Simulation summary

amorphous Ga-Zn mixed oxide with a molar Ga-to-Zn ratio of 1:1, Zn atom (bonded to 4 O; 3.40 Å from the defect) at an O vacancy holding one H (charge -1; as H on metal; the missing O was bonded to 2 Ga and 1 Zn; nearest metals Ga at 1.2 Å, Ga at 1.7 Å, Zn at 2.7 Å, Ga at 3.5 Å and Zn at 3.6 Å) by DFT (r2SCAN) (remark: not checked against measurements; a learned potential made the glass; metals trap two of the electrons; without the cell's charged background, about 0.2 eV higher per unit of positive charge; with the core hole its sign may differ) -> initial-state Zn 1s binding-energy shift (relative to its element's mean in the defect-free film) -0.08 eV, initial-state Zn 1s binding-energy shift (relative to the same atom without the defect) 0.28 eV